First-principles data

Q: What does GGA-PBEsol give for Ta2O5 in Cmmm?
A: The softest optical mode frequency at q = 0 (negative if unstable) is 10.12 cm⁻¹.

Task: estimate the r²SCAN result for cattierite (CoS2) (AFM, alternating (001) planes) (remark: doubtful: it includes the strain energy of another functional's geometry).
Answer: energy difference ΔE relative to the calculation started from ferromagnetic (FM) order 162.3 meV per Co atom

Task: estimate the GGA-PBE result for rock-salt InN in Fm-3m.
Answer: longitudinal sound velocity v_l (polycrystalline) 5.912 km/s, polycrystalline transverse sound velocity 3.408 km/s and θ_D^el 478.5 K
When InN (P63mc) is measured, the Debye temperature is 660 K (calorimetric, fit over narrow temperature range, heat capacity Debye fit).

Task: estimate the GGA-PBEsol result for CdCl2 in Pnnm.
Answer: volumetric mass density 4.157 g/cc, mean distance to the closest neighbouring atom 2.597 Å, lattice parameter a 5.971 Å, lattice constant b 6.323 Å, unit cell dimension c 3.878 Å and mean bond length between the Cd site and its 6 nearest neighbours 2.624 Å
In experiments on CdCl2 (R-3m), the density is 4.047 g/cm³ (298 K, specific gravity).

Q: What does r²SCAN give for Sr3Zr2PbO9 in P4/mmm?
A: The average volume per atom is 15 Å3/atom.

Task: estimate the PET-OMat-S (machine-learned potential) result for Ti2CrC2N in I4mm.
Answer: compression modulus 247 GPa

Q: What does r²SCAN give for a sheet of VPBr (remark: doubtful)?
A: The work function φ is 4.1 eV.

Task: estimate the PBE+D3(BJ) result for Ta3Nb3Br16 in Cm.
Answer: shortest center-to-vertex distance in the Nb coordination polyhedron 2.567 Å and d_max from Nb to its first coordination shell 2.854 Å

Q: What does LDA give for Pb2ZrTiO6 in P4mm?
A: The formation enthalpy is -2.8 eV atom⁻¹.

Task: estimate the PBE+D3(BJ) result for Li4Ag2ZnSn in R3m.
Answer: mean density of states in a window of roughly ±0.2 eV centred on E_F 0.270 states/eV per atom

Task: estimate the GGA-PBE result for AuCuSn2 in P-31m (+2.4% uniaxial strain along [1-100]).
Answer: mean density of states in a window of roughly ±0.4 eV centred on E_F 0.342 states/eV per atom

Q: What does HSE give for Ru4Ge3Si in R3 (biaxially strained by -1% in the (11-20) plane) (remark: doubtful: the step to a band edge, which was taken from another method's bands, may not hold here)?
A: The calculated min. direct gap is 0.630 eV.

Q: What does rev-vdW-DF2 give for Ge2BiSb3S8 in Cm?
A: The average volume per atom is 24 Å3/atom.

Task: estimate the GGA-PBEsol result for La4Y2O9 in R3.
Answer: average volume per atom 15 Å3/atom

Q: What does GGA-PBE give for W2MoO9 in Cmmm ([001] axis strained by +1.6%, remaining dimensions unchanged)?
A: The strain energy is 5.921 meV/atom and the longitudinal stress in uniaxial tension (+) or compression (−) is 7.894 GPa.

Task: estimate the PET-OMAD-S (machine-learned potential) result for InGa2P3 in P3m1 (biaxially strained by +1% in the (0001) plane).
Answer: strain energy 2.042 meV/atom and average in-plane stress (σ_xx + σ_yy)/2 (tensile > 0) 1.490 GPa